## ordered Sn0.5Ge0.5Te (space group Cm), indium substituting for tin (site 3 of 4), 1-in-12 replacement
r2SCAN results
lattice constant a: 7.886 Å
lattice constant b: 4.315 Å
lattice constant c: 28.54 Å
mean distance from the doped site to its 6 nearest neighbours: 3.179 Å
change in volume per atom: -0.685 %

## Sn5Se6 (tin selenide) (space group C2/m), indium substituting for tin (site 3 of 3), 5% In-doped
r2SCAN results
lattice constant a: 7.191 Å
lattice constant b: 12.48 Å
lattice constant c: 7.183 Å
mean distance from the doped site to its 6 nearest neighbours: 2.819 Å
change in volume per atom: -0.057 %